DFT results

[r2SCAN] Ag4VMn3O8 (P2/m): net magnetic moment μ = 0.88 μ_B/atom
[revPBE] awaruite (Ni3Fe): net magnetic moment μ = 1.23 μ_B/atom; vs observed: saturation moment per atom = 1.2 μB (Cu3Au type, ordered, approximate)